| formula | space group | system | theory | result | lab value |
|---|---|---|---|---|---|
| CdZn3Se4 | P-43m | interstitial iron atom (Fe_i) | r²SCAN | lattice volume expansion due to a single iron interstitial 17.0 Å^3; change in total magnetic moment of the cell on adding one Fe atom 2.07 Bohr magnetons | - |
| Be2SnSiAs4 | I-4 | arsenic-site germanium (Ge_As) | r²SCAN, against HSE06's band edges | ionization energy of the deepest defect level, measured from the nearer band edge 0.26 eV; defect acceptor level above the valence band edge 0.26 eV | - |
| Y2Zr2N3(001) | C2/m | - | r²SCAN | E_vac − EF 3.6 eV | - |
| Zn3WO6 | R3 | - | r²SCAN | E_f -1.9 eV/atom | - |
| Ba3SO6 | Fm-3m | - | r²SCAN | average volume per atom 15 Å³/atom | - |
| δ′-LiAl3 | Pm-3m | - | r²SCAN | density 2.28 g/cc; signed distance to the hull of all other phases (positive above) 13 meV atom⁻¹; atomization energy per atom 3.18 eV/atom; DOS at EF 0.30 per eV per atom | - |
| ScMgIn | P-62m | (10-10) surface | r²SCAN | surface energy σ 1.1 J m-2 | - |
| Bi4O7 | P-1 | - | r²SCAN | high-frequency dielectric constant ε∞ (r2SCAN) 5.95 | - |
| PbCl2-type BaBrCl | - | - | r²SCAN+rVV10 | density 4.33 g/cc; signed distance to the hull of all other phases (positive above) 82 meV atom⁻¹; atomization energy per atom 4.42 eV/atom | BaBrCl (Pnma): density 4.5 g/cm³ (Eu-doped) |
| Ba2SrPd | Immm | - | r²SCAN | density 3.98 g/cc; signed distance to the hull of all other phases (positive above) -11 meV atom⁻¹; atomization energy per atom 2.86 eV/atom; DOS at EF 0.53 per eV per atom | - |
| Y11PtF36 | P1 | - | r²SCAN | E_f -4.2 eV/atom | - |
| Sc4TiCo5(105) | P4/mmm | - | r²SCAN | E_vac − EF 4.1 eV | - |
| RbTlSe3(010) | Cmc21 | - | r²SCAN | surface energy σ 0.2 J m-2 | - |
| MgRu2O6 | P-31m | - | r²SCAN | elongation of the equilibrium crystal habit 1 | - |
| Ti4Cd2N | Fd-3m | - | r²SCAN | average volume per atom 16 Å³/atom | - |
| TlCe2O2 | I4/mmm | - | HSE06 | calculated Eg 0.0 eV | - |